First-principles data

CuZn2GaTe4 [#121], electrons
functional: HSE06 + SOC
highest power factor over relaxation time (300 K): 5.9 ×10¹⁰ W/(m K² s)
highest power factor over relaxation time (600 K): 21 ×10¹⁰ W/(m K² s)
highest power factor over relaxation time (900 K): 38 ×10¹⁰ W/(m K² s)

Ba3Sn2O7 [#139], at 600 K
functional: DFT (r2SCAN)
median free path (heat carriers): 16 nm
median speed (heat carriers): 2.9 km/s
median lifetime (heat carriers): 5.6 ps